[BEEF-vdW] rutile titanium dioxide (P4₂/mnm): energy relative to the anatase structure = 23.89 meV/atom
[r2SCAN] InLuYO₂ (I4mm) (remark: without LO-TO splitting): top optical phonon = 574 cm-1
[PET-MAD-S 1.6+D3(BJ) (machine-learned potential)] Sb₂Se₃S (Cm): bulk modulus = 24 GPa
[PBEsol] GaAl₃Zn₂O₈ (R3̄m): transverse speed of sound in a polycrystal = 4.414 km/s, elastic Debye temperature = 687.6 K
[DD-r2SCANH] Zn₂Mg₂S₃Te (Amm2), at 3 GPa: theoretical smallest direct gap = 2.712 eV
[r2SCAN] Si₃GeSn₂ (I4̄m2), (001) in-plane biaxial strain of +1%: lattice constant a = 4.184 Å, lattice constant c = 17.46 Å, density = 4.285 g/cm³, mean distance to the nearest neighbour = 2.529 Å, shortest distance from Sn to its first shell of neighbours = 2.586 Å, longest distance from Sn to its first shell of neighbours = 2.589 Å
[DD-RSH-CAM] 3R-molybdenum disulfide: theoretical band gap = 1.5 eV
[r2SCAN] MgBaCO₃F₂ (P6₃/m): mean electron mass = 1.39 m_e